a freestanding ZrO2 membrane with (100) faces and 8 cation layers, derived from the centrosymmetric Pbcn polymorph (pristine surface, indexed using lattice parameters 5.0, 5.6 and 5.2 Å) was studied in HSE06 on r2SCAN+rVV10 geometries (remark: not checked against measurements; the Pbcn crystal isn't quite a minimum; it may have no barrier to the lower form; only metastable), where its γ_surf (mean of both faces) equals 2.0 J/m², its relative energy ΔE referenced to monoclinic P21/c bulk equals 559.1 meV per cation and its absolute electrostatic potential energy difference between the vacuum regions on either side of the slab equals 0.00 eV.
a substrate-free alpha-Al2O3 film (R-3c corundum) with (01-12) orientation and 8 layers of cations (indices for (a, b, c) = (4.8, 4.8, 13.0) Å, 1 HCl(ads) per 24 Å² on each side) was studied in one-shot HSE06 on r2SCAN+rVV10 orbitals and geometries (remark: not checked against measurements), where its γ_surf (mean of both faces, relative to the crystal and free HCl at 0 K) equals 0.7 J/m², its total energy minus the energies of α-phase bulk (corundum, R-3c) and isolated HCl at 0 K equals 127.2 meV per cation and its binding energy per adsorbed HCl relative to the pristine film (negative for favorable binding) equals -1.716 eV.